Calculated properties

## neutral Zr atom interacting with a neutral La atom in vacuum, lowest electronic state found, relative to the separated-atom limit
scalar-relativistic MP2 results
remark: not checked against measurements
interatomic potential at 0.35 Å: 8571.1 eV
interatomic potential at 0.4 Å: 5888.3 eV
interatomic potential at 0.45 Å: 4231.0 eV
interatomic potential at 0.5 Å: 3137.4 eV
interatomic potential at 0.6 Å: 1794.0 eV
interatomic potential at 0.7 Å: 1039.9 eV

## neutral Cl atom interacting with a neutral Y atom in vacuum, lowest electronic state found, relative to the separated-atom limit
scalar-relativistic r2SCAN results
remark: not checked against measurements
interatomic potential at 1.8 Å: 0.105 eV
interatomic potential at 2 Å: -3.451 eV
interatomic potential at 2.2 Å: -4.821 eV

## an isolated pair of neutral P and Au atoms, lowest electronic state found, relative to the separate atoms
scalar-relativistic MP2 results
remark: not checked against measurements
interatomic potential at 1.1 Å: 80.47 eV
interatomic potential at 1.2 Å: 49.63 eV
interatomic potential at 1.3 Å: 30.33 eV
interatomic potential at 1.4 Å: 18.01 eV
interatomic potential at 1.5 Å: 10.06 eV
interatomic potential at 1.6 Å: 4.932 eV

## an isolated pair of neutral Fe and Te atoms, lowest electronic state found, relative to the separate atoms
scalar-relativistic MP2 results
remark: not checked against measurements
interatomic potential at 0.3 Å: 8468.2 eV
interatomic potential at 0.35 Å: 5723.8 eV
interatomic potential at 0.4 Å: 4004.8 eV
interatomic potential at 0.45 Å: 2891.6 eV
interatomic potential at 0.5 Å: 2083.6 eV
interatomic potential at 0.6 Å: 1113.0 eV

## an isolated pair of neutral Si and Zn atoms, lowest electronic state found, relative to the separate atoms
scalar-relativistic PBE0 results
remark: not checked against measurements
interatomic potential at 0.5 Å: 818.5 eV
interatomic potential at 0.6 Å: 479.2 eV
interatomic potential at 0.7 Å: 278.3 eV
interatomic potential at 0.8 Å: 161.5 eV
interatomic potential at 0.9 Å: 97.47 eV
interatomic potential at 1 Å: 61.50 eV

## an isolated pair of neutral O and Hg atoms, lowest electronic state found, relative to the separate atoms
scalar-relativistic MP2 results
remark: not checked against measurements
interatomic potential at 1.8 Å: -0.298 eV
interatomic potential at 2 Å: -0.056 eV

## neutral He atom interacting with a neutral Sc atom in vacuum, lowest electronic state found, relative to the separated-atom limit
scalar-relativistic PBE0 results
remark: not checked against measurements
interatomic potential at 0.05 Å: 8561.4 eV
interatomic potential at 0.07 Å: 5457.3 eV
interatomic potential at 0.1 Å: 3251.4 eV
interatomic potential at 0.125 Å: 2301.9 eV
interatomic potential at 0.15 Å: 1717.0 eV
interatomic potential at 0.2 Å: 1056.8 eV

## an isolated pair of neutral Mg and Sc atoms, lowest electronic state found, relative to the separate atoms
scalar-relativistic PBE0 results
remark: not checked against measurements
interatomic potential at 1.6 Å: 8.352 eV
interatomic potential at 1.8 Å: 4.673 eV
interatomic potential at 2 Å: 2.557 eV
interatomic potential at 2.2 Å: 1.296 eV
interatomic potential at 2.4 Å: 0.591 eV
interatomic potential at 2.6 Å: 0.250 eV

## neutral F atom interacting with a neutral Ru atom in vacuum, lowest electronic state found, relative to the separated-atom limit
scalar-relativistic CCSD(T) results
remark: not checked against measurements
interatomic potential at 1.3 Å: 6.855 eV
interatomic potential at 1.4 Å: 1.887 eV
interatomic potential at 1.5 Å: -1.000 eV

## neutral Ne atom interacting with a neutral Tc atom in vacuum, lowest electronic state found, relative to the separated-atom limit
scalar-relativistic PBE0 results
remark: not checked against measurements
interatomic potential at 1.8 Å: 2.730 eV
interatomic potential at 2 Å: 1.285 eV
interatomic potential at 2.2 Å: 0.643 eV
interatomic potential at 2.4 Å: 0.338 eV
interatomic potential at 2.6 Å: 0.183 eV
interatomic potential at 2.8 Å: 0.100 eV

## an isolated pair of neutral Mg and Ca atoms, lowest electronic state found, relative to the separate atoms
scalar-relativistic r2SCAN results
remark: not checked against measurements
interatomic potential at 0.4 Å: 1119.7 eV
interatomic potential at 0.45 Å: 810.6 eV
interatomic potential at 0.5 Å: 596.1 eV
interatomic potential at 0.6 Å: 344.0 eV
interatomic potential at 0.7 Å: 216.2 eV
interatomic potential at 0.8 Å: 146.2 eV

## neutral B atom interacting with a neutral Kr atom in vacuum, lowest electronic state found, relative to the separated-atom limit
scalar-relativistic Hartree-Fock results
remark: not checked against measurements
interatomic potential at 2.6 Å: 0.438 eV
interatomic potential at 2.8 Å: 0.258 eV
interatomic potential at 3 Å: 0.149 eV

## neutral F atom interacting with a neutral K atom in vacuum, lowest electronic state found, relative to the separated-atom limit
scalar-relativistic CCSD(T) results
remark: not checked against measurements
interatomic potential at 0.125 Å: 8775.2 eV
interatomic potential at 0.15 Å: 6461.7 eV
interatomic potential at 0.2 Å: 3791.3 eV
interatomic potential at 0.25 Å: 2378.8 eV
interatomic potential at 0.3 Å: 1581.6 eV
interatomic potential at 0.35 Å: 1109.1 eV

## neutral Ge atom interacting with a neutral Re atom in vacuum, lowest electronic state found, relative to the separated-atom limit
scalar-relativistic LDA results
remark: not checked against measurements; lacks spin-orbit coupling, which matters here
interatomic potential at 1 Å: 175.6 eV
interatomic potential at 1.1 Å: 109.6 eV
interatomic potential at 1.2 Å: 69.02 eV
interatomic potential at 1.3 Å: 43.51 eV
interatomic potential at 1.4 Å: 26.49 eV
interatomic potential at 1.5 Å: 15.08 eV

## neutral Xe atom interacting with a neutral W atom in vacuum, lowest electronic state found, relative to the separated-atom limit
scalar-relativistic PBE0 results
remark: not checked against measurements; lacks spin-orbit coupling, which matters here
interatomic potential at 1.2 Å: 141.3 eV
interatomic potential at 1.3 Å: 96.51 eV
interatomic potential at 1.4 Å: 65.90 eV
interatomic potential at 1.5 Å: 44.68 eV
interatomic potential at 1.6 Å: 30.28 eV
interatomic potential at 1.8 Å: 13.95 eV

## neutral H atom interacting with a neutral Ne atom in vacuum, lowest electronic state found, relative to the separated-atom limit
scalar-relativistic PBE0 results
remark: not checked against measurements
interatomic potential at 0.6 Å: 13.91 eV
interatomic potential at 0.7 Å: 8.681 eV
interatomic potential at 0.8 Å: 6.039 eV
interatomic potential at 0.9 Å: 4.479 eV
interatomic potential at 1 Å: 3.387 eV
interatomic potential at 1.1 Å: 2.555 eV

## an isolated pair of neutral Si and Bi atoms, lowest electronic state found, relative to the separate atoms
scalar-relativistic r2SCAN results
remark: not checked against measurements; lacks spin-orbit coupling, which matters here
interatomic potential at 1.6 Å: 10.68 eV
interatomic potential at 1.8 Å: 2.649 eV
interatomic potential at 2 Å: -0.936 eV
interatomic potential at 2.2 Å: -2.223 eV

## an isolated pair of neutral Kr and Tl atoms, lowest electronic state found, relative to the separate atoms
scalar-relativistic MP2 results
remark: not checked against measurements; lacks spin-orbit coupling, which matters here
interatomic potential at 1.1 Å: 169.9 eV
interatomic potential at 1.2 Å: 112.9 eV
interatomic potential at 1.3 Å: 76.52 eV
interatomic potential at 1.4 Å: 52.65 eV
interatomic potential at 1.5 Å: 36.62 eV
interatomic potential at 1.6 Å: 25.69 eV

## neutral Zn atom interacting with a neutral Tc atom in vacuum, lowest electronic state found, relative to the separated-atom limit
scalar-relativistic CCSD(T) results
remark: not checked against measurements
interatomic potential at 0.7 Å: 585.0 eV
interatomic potential at 0.8 Å: 343.3 eV
interatomic potential at 0.9 Å: 211.6 eV
interatomic potential at 1 Å: 134.2 eV
interatomic potential at 1.1 Å: 86.23 eV
interatomic potential at 1.2 Å: 55.96 eV

## an isolated pair of neutral Na and Xe atoms, lowest electronic state found, relative to the separate atoms
scalar-relativistic r2SCAN results
remark: not checked against measurements
interatomic potential at 2 Å: 4.168 eV
interatomic potential at 2.2 Å: 2.184 eV
interatomic potential at 2.4 Å: 1.156 eV
interatomic potential at 2.6 Å: 0.627 eV
interatomic potential at 2.8 Å: 0.352 eV
interatomic potential at 3 Å: 0.205 eV

## neutral Be atom interacting with a neutral Ba atom in vacuum, lowest electronic state found, relative to the separated-atom limit
scalar-relativistic MP2 results
remark: not checked against measurements
interatomic potential at 1 Å: 60.39 eV
interatomic potential at 1.1 Å: 42.25 eV
interatomic potential at 1.2 Å: 29.53 eV
interatomic potential at 2.2 Å: 1.963 eV
interatomic potential at 2.4 Å: 1.365 eV
interatomic potential at 2.6 Å: 0.864 eV

## isolated neutral Re–Re diatomic system, lowest electronic state found, relative to the separated-atom limit
scalar-relativistic LDA results
remark: not checked against measurements; lacks spin-orbit coupling, which matters here
interatomic potential at 1.1 Å: 161.2 eV
interatomic potential at 1.2 Å: 94.53 eV
interatomic potential at 1.3 Å: 53.69 eV
interatomic potential at 1.4 Å: 28.57 eV
interatomic potential at 1.5 Å: 13.30 eV
interatomic potential at 1.6 Å: 4.196 eV

## neutral V atom interacting with a neutral La atom in vacuum, lowest electronic state found, relative to the separated-atom limit
scalar-relativistic Hartree-Fock results
remark: not checked against measurements
interatomic potential at 0.7 Å: 638.3 eV
interatomic potential at 0.8 Å: 403.1 eV
interatomic potential at 0.9 Å: 259.6 eV
interatomic potential at 1 Å: 164.3 eV
interatomic potential at 1.1 Å: 107.3 eV
interatomic potential at 1.2 Å: 71.62 eV

## neutral Mg atom interacting with a neutral W atom in vacuum, lowest electronic state found, relative to the separated-atom limit
scalar-relativistic MP2 results
remark: not checked against measurements; lacks spin-orbit coupling, which matters here
interatomic potential at 1 Å: 107.8 eV
interatomic potential at 1.1 Å: 71.70 eV
interatomic potential at 1.2 Å: 47.28 eV
interatomic potential at 1.3 Å: 31.32 eV
interatomic potential at 1.4 Å: 21.31 eV
interatomic potential at 1.5 Å: 14.98 eV

## neutral Ne atom interacting with a neutral As atom in vacuum, lowest electronic state found, relative to the separated-atom limit
scalar-relativistic ωB97M-V results
remark: not checked against measurements
interatomic potential at 2.8 Å: 0.130 eV
interatomic potential at 3 Å: 0.062 eV
interatomic potential at 3.25 Å: 0.022 eV

## neutral Mn atom interacting with a neutral Rh atom in vacuum, lowest electronic state found, relative to the separated-atom limit
scalar-relativistic r2SCAN results
remark: not checked against measurements
interatomic potential at 2 Å: -1.880 eV

## neutral Ni atom interacting with a neutral Ru atom in vacuum, lowest electronic state found, relative to the separated-atom limit
scalar-relativistic LDA results
remark: not checked against measurements
interatomic potential at 0.3 Å: 7866.7 eV
interatomic potential at 0.35 Å: 5282.2 eV
interatomic potential at 0.4 Å: 3657.7 eV
interatomic potential at 0.45 Å: 2607.8 eV
interatomic potential at 0.5 Å: 1913.2 eV
interatomic potential at 0.6 Å: 1015.4 eV

## neutral La atom interacting with a neutral Hg atom in vacuum, lowest electronic state found, relative to the separated-atom limit
scalar-relativistic ωB97M-V results
remark: not checked against measurements
interatomic potential at 0.4 Å: 9392.0 eV
interatomic potential at 0.45 Å: 6585.9 eV
interatomic potential at 0.5 Å: 4773.2 eV
interatomic potential at 0.6 Å: 2640.0 eV
interatomic potential at 0.7 Å: 1523.5 eV
interatomic potential at 0.8 Å: 924.9 eV

## neutral F atom interacting with a neutral Ti atom in vacuum, lowest electronic state found, relative to the separated-atom limit
scalar-relativistic r2SCAN results
remark: not checked against measurements
interatomic potential at 0.4 Å: 881.7 eV
interatomic potential at 0.45 Å: 646.3 eV
interatomic potential at 0.5 Å: 470.1 eV
interatomic potential at 0.6 Å: 248.3 eV

## an isolated pair of neutral P and Mo atoms, lowest electronic state found, relative to the separate atoms
scalar-relativistic r2SCAN results
remark: not checked against measurements
interatomic potential at 1.8 Å: -1.279 eV
interatomic potential at 2 Å: -2.899 eV

## an isolated pair of neutral La and W atoms, lowest electronic state found, relative to the separate atoms
scalar-relativistic Hartree-Fock results
remark: not checked against measurements
interatomic potential at 0.4 Å: 8760.4 eV
interatomic potential at 0.45 Å: 6063.2 eV
interatomic potential at 0.5 Å: 4349.2 eV
interatomic potential at 0.6 Å: 2394.0 eV
interatomic potential at 0.7 Å: 1375.8 eV
interatomic potential at 0.8 Å: 820.8 eV

## neutral Cl atom interacting with a neutral Kr atom in vacuum, lowest electronic state found, relative to the separated-atom limit
scalar-relativistic Hartree-Fock results
remark: not checked against measurements
interatomic potential at 1.1 Å: 86.52 eV
interatomic potential at 1.2 Å: 58.15 eV
interatomic potential at 1.3 Å: 39.65 eV
interatomic potential at 1.4 Å: 27.73 eV
interatomic potential at 1.5 Å: 20.12 eV
interatomic potential at 1.6 Å: 14.80 eV